cyclo-CCCHCHCH adsorbed on Ir(100) was studied in r2SCAN+rVV10//rev-vdW-DF2 (remark: the same calculation in rev-vdW-DF2 missed its lab check), where its formation energy (against CH4(g) and H2(g)) equals 5.17 eV.
CH2CCHCHCHCHCC on the θ-CuAl2(101) surface terminated by Al and Cu was studied in RPBE//rev-vdW-DF2 (remark: the same calculation in rev-vdW-DF2 missed its lab check), where its formation energy (against CH4(g) and H2(g)) equals 12.99 eV.
Within DD-PBE0, F_i in a-In-Zn-O (In:Zn = 1:2) (at a site where it rests at charge -1 as a fluoride ion, with F bonded to Zn at 1.90 Å, In at 2.44 Å, Fermi level at the conduction band minimum, against ½F2) (remark: a learned potential made the glass; not checked against measurements; one site in one model; includes a lasting rearrangement of the glass) is found to have a formation energy (charge -1) of -3.19 eV.
Within RPBE//rev-vdW-DF2, AlClI adsorbed on Al-terminated NiAl(100) (remark: the same calculation in rev-vdW-DF2 missed its lab check; some starts fell apart, so it may be short-lived) is found to have a formation energy (against Al(s), HCl(g), HI(g) and H2(g)) of -3.21 eV.
Within r2SCAN+rVV10//rev-vdW-DF2, NH2NH adsorbed on the Mo(321) surface precovered with 12.6 × 10^14 NH/cm² (1.11 nm² cell) (remark: the same calculation in rev-vdW-DF2 missed its lab check on clean surfaces) is found to have a formation energy (against NH3(g) and H2(g)) of 0.24 eV and a change in adsorption energy from the clean surface (positive if weaker) of 0.60 eV.
SiH2CH3 adsorbed on Ni-terminated δ-Ni2Si(100) (axes b < a < c) precovered with 2.9 CH2CHCH2 per nm² (1.05 nm² cell) was studied in rev-vdW-DF2 (remark: this method missed its lab check on clean surfaces; the layer rearranges into a higher form than its reference, and a lower one may exist), where its formation energy (against CH4(g), SiH4(g) and H2(g)) equals -0.85 eV and its change in adsorption energy from the clean surface (positive if weaker) equals 0.90 eV.
Within rev-vdW-DF2, HCOO adsorbed on Ru(0001) precovered with 5.9 Cl per nm² (1.02 nm² cell) (remark: this method missed its lab check on clean surfaces) is found to have a formation energy (against H2O(g), CH4(g) and H2(g)) of 0.88 eV and a change in adsorption energy from the clean surface (positive if weaker) of 0.21 eV.
RhO(CH2CHCHCH2) on the (100) surface of rhodium was studied in rev-vdW-DF2 (remark: this method missed its lab check), where its formation energy (against Rh(s), CH4(g), H2O(g) and H2(g)) equals 3.28 eV.